DFT results

With PBEsol, we obtain for Heusler TiNi<sub>2</sub>Ga (110) (8.2 Å thick film) a density of states within about 0.2 eV of the Fermi level of 0.724 states/eV per atom. With r2SCAN, we obtain for neutral Na on the Ta site (NaTa) (site 1 of 2) in NaSr<sub>2</sub>Ta<sub>3</sub>O<sub>9</sub> [#164] (45-site supercell, all Δμ = 0 relative to the elemental phases) a formation energy of -0.20 eV. Calculations on a neutral As-site vacancy (VAs) (site 3 of 5) in ordered In<sub>0.2</sub>Ga<sub>0.8</sub>As [#8] (simulation box of 30 atoms) with PBEsol+D3 (remark: doubtful) yield a net spin moment of the cell of 0.333 μB and a largest spin moment on one atom of 0.029 μB. Calculations on Y substituting for La in orthorhombic LaGaO3 [Pnma] (1 in 8) with PBEsol yield a substitution energy of 0.09 eV. With r2SCAN, we obtain for RuAsP [#10] a lattice constant a of 5.278 Å, a lattice constant b of 2.952 Å, a lattice constant c of 6.059 Å and a β of the conventional cell of 91.69 °. With PBEsol, we obtain for Bi incorporated on the Sn sublattice (BiSn) in Ag<sub>2</sub>FeSnS<sub>4</sub> [#42] (1 out of 4) (remark: doubtful) a net spin moment of the cell of 0.202 μB and a largest spin moment on one atom of 3.034 μB. With PBEsol, we obtain for neutral Ti on the Mo site (TiMo) (site 2 of 2) in TiMo<sub>2</sub>NbSe<sub>8</sub> [#25] (simulation box of 24 atoms) a density of states within about 0.4 eV of the Fermi level of 0.624 states/eV per atom. With HSE06, we obtain for a neutral Te self-interstitial (Te<sub>i</sub>) in ordered PbS<sub>0.75</sub>Te<sub>0.25</sub> [#6] (32-site supercell, all Δμ = 0 relative to the elemental phases) (remark: doubtful: it includes the strain energy of another functional's geometry) a formation energy of 1.87 eV.